Simulation summary

- O2Si in P3121, α-quartz phase, (0001) biaxial tension with equal in-plane strains, zero out-of-plane normal stress: r²SCAN out-of-plane strain at 14% biaxial strain -12.3 %, out-of-plane strain at 16% biaxial strain -15.3 %, out-of-plane strain at 18% biaxial strain -18.5 %, out-of-plane strain at 20% biaxial strain -21.9 %, out-of-plane strain at 22% biaxial strain -25.2 %, out-of-plane strain at 24% biaxial strain -28.6 %
- Si in Fd-3m, periodically ordered alloy containing 1 Se_Si per 16 Si lattice sites, neutral Si15Se supercell, space group F-43m, (111)[11-2] shear, all other stress components relaxed: r²SCAN strain normal to the shear plane at 37.6% shear strain 0.0 %, strain normal to the shear plane at 38.5% shear strain 0.0 %, strain normal to the shear plane at 39.4% shear strain -0.1 %
- AlN in P63mc, periodically ordered alloy containing 1 Y_Al per 2 Al lattice sites, WZ, AlYN2 cell, P3m1, net charge 0, full Y (0001) planes, pure shear on the (10-10)[-12-10] slip system, other σ_ij relaxed: r²SCAN strain normal to the shear plane at 1.4% shear strain 0.0 %, strain normal to the shear plane at 3.5% shear strain 0.2 %, strain normal to the shear plane at 7% shear strain 0.7 %, strain normal to the shear plane at 10.5% shear strain 1.4 %, strain normal to the shear plane at 12.2% shear strain 1.8 %, strain normal to the shear plane at 14% shear strain 2.2 %
- Ir in Fm-3m, in shear on (111) along [1-10], other stresses relaxed: r²SCAN (remark: past the first instability in r2SCAN) strain normal to the shear plane at 12.2% shear strain 1.3 %, strain normal to the shear plane at 14% shear strain 1.7 %, strain normal to the shear plane at 15.8% shear strain 2.2 %, strain normal to the shear plane at 17.5% shear strain 2.8 %
- NiSi in Pnma, structure type MnP, b < a < c, shear plane (010), shear direction [100], all other σ_ij = 0: r²SCAN strain normal to the shear plane at 1.4% shear strain 0.1 %, strain normal to the shear plane at 3.5% shear strain 0.3 %, strain normal to the shear plane at 7% shear strain 1.2 %, strain normal to the shear plane at 10.5% shear strain 2.4 %, strain normal to the shear plane at 14% shear strain 4.1 %, strain normal to the shear plane at 15.2% shear strain 4.9 %
- Ta in Im-3m, under equibiaxial tensile strain in the (111) plane, relaxed along the normal: r²SCAN (remark: past the first instability in r2SCAN) out-of-plane strain at 20% biaxial strain -11.1 %, out-of-plane strain at 22% biaxial strain -11.5 %, out-of-plane strain at 24% biaxial strain -11.8 %, out-of-plane strain at 26% biaxial strain -12.1 %, out-of-plane strain at 28% biaxial strain -12.4 %, out-of-plane strain at 30% biaxial strain -12.7 %
- GaN in P63mc, ordered alloy with Al on 1 of 4 Ga sites, wurtzite structure, neutral Ga3AlN4 cell of symmetry P3m1, Al fills whole (0001) planes, in shear on (10-10) along [-12-10], other stresses relaxed: r²SCAN strain normal to the shear plane at 1.4% shear strain 0.0 %, strain normal to the shear plane at 3.5% shear strain 0.1 %, strain normal to the shear plane at 7% shear strain 0.4 %, strain normal to the shear plane at 10.5% shear strain 0.8 %, strain normal to the shear plane at 14% shear strain 1.3 %, strain normal to the shear plane at 17.5% shear strain 1.9 %
- Mo in Im-3m, under a constant hydrostatic tension of 2 GPa, in shear on (112) along [-1-11], other stresses relaxed, stress and strain counted from the hydrostatic state: r²SCAN strain normal to the shear plane at 1.4% shear strain -0.2 %, strain normal to the shear plane at 3.5% shear strain -0.3 %, strain normal to the shear plane at 7% shear strain -0.4 %, strain normal to the shear plane at 10.5% shear strain -0.3 %, strain normal to the shear plane at 14% shear strain 0.0 %, strain normal to the shear plane at 15.8% shear strain 0.2 %
- CeO2 in Fm-3m, fluorite, sheared on the (111) plane in the [11-2] direction, all other stresses relaxed to zero: r²SCAN strain normal to the shear plane at 1.4% shear strain 0.0 %, strain normal to the shear plane at 3.5% shear strain 0.1 %, strain normal to the shear plane at 7% shear strain 0.6 %, strain normal to the shear plane at 10.5% shear strain 1.2 %, strain normal to the shear plane at 14% shear strain 2.0 %, strain normal to the shear plane at 17.5% shear strain 2.8 %
- InP in F-43m, in biaxial tension in (100), equal strains in the plane, free along its normal: r²SCAN out-of-plane strain at 0.8% biaxial strain -0.9 %, out-of-plane strain at 2% biaxial strain -2.2 %, out-of-plane strain at 4% biaxial strain -4.6 %, out-of-plane strain at 6% biaxial strain -6.9 %, out-of-plane strain at 8% biaxial strain -9.5 %, out-of-plane strain at 10% biaxial strain -12.1 %
- HfO2 in P21/c, monoclinic baddeleyite, a < b < c, β = 100°, under (010) biaxial tension with equal in-plane strains and zero out-of-plane normal stress: r²SCAN (remark: past the first instability in r2SCAN) out-of-plane strain at 5% biaxial strain -4.1 %, out-of-plane strain at 6% biaxial strain -4.9 %, out-of-plane strain at 7% biaxial strain -5.8 %, out-of-plane strain at 8% biaxial strain -6.8 %
- Al3Sc in Pm-3m, L12 structure, in shear on (111) along [11-2], other stresses relaxed: r²SCAN strain normal to the shear plane at 1.4% shear strain 0.0 %, strain normal to the shear plane at 3.5% shear strain 0.1 %, strain normal to the shear plane at 7% shear strain 0.4 %, strain normal to the shear plane at 10.5% shear strain 1.1 %, strain normal to the shear plane at 14% shear strain 2.1 %, strain normal to the shear plane at 17.5% shear strain 3.0 %
- WC in P-6m2, WC-type structure, in shear on (0001) along [1-100], other stresses relaxed: r²SCAN strain normal to the shear plane at 1.4% shear strain 0.0 %, strain normal to the shear plane at 3.5% shear strain 0.0 %, strain normal to the shear plane at 7% shear strain 0.2 %, strain normal to the shear plane at 10.5% shear strain 0.4 %, strain normal to the shear plane at 12.2% shear strain 0.6 %, strain normal to the shear plane at 14% shear strain 0.7 %
- N4Si3 in P63/m, β-Si3N4 type, pure shear stress on the (10-10) plane in the [-12-10] direction: r²SCAN strain normal to the shear plane at 1.4% shear strain 0.0 %, strain normal to the shear plane at 3.5% shear strain 0.0 %, strain normal to the shear plane at 7% shear strain 0.0 %, strain normal to the shear plane at 10.5% shear strain 0.0 %, strain normal to the shear plane at 14% shear strain -0.1 %, strain normal to the shear plane at 17.5% shear strain -0.2 %
- MgO in Fm-3m, under (110)[1-10] shear, all other stress components relaxed: r²SCAN (remark: past the first instability in r2SCAN) strain normal to the shear plane at 17.5% shear strain 3.0 %, strain normal to the shear plane at 21% shear strain 4.1 %, strain normal to the shear plane at 24.5% shear strain 5.4 %, strain normal to the shear plane at 28% shear strain 6.7 %, strain normal to the shear plane at 31.5% shear strain 8.1 %
- MoSi2 in I4/mmm, C11b-type, pure shear on (110) along [1-11] (other stresses relaxed) with a constant 2 GPa hydrostatic tensile preload, stress and strain zeroed at the preload: r²SCAN strain normal to the shear plane at 21% shear strain 3.0 %, strain normal to the shear plane at 24.5% shear strain 3.9 %, strain normal to the shear plane at 28% shear strain 5.0 %, strain normal to the shear plane at 31.5% shear strain 6.0 %